With r²SCAN, we obtain for polar Pca2₁ ZrO₂ with cation-site fractions of 6.25% Ba and 12.5% Nb (stress-free, one quasi-random Zr26Nb4Ba2O64 cell, lowest unconstrained path found for polarization reversal in 32 formula units) (remark: not checked against measurements) a switching barrier of 4.1 meV per formula unit.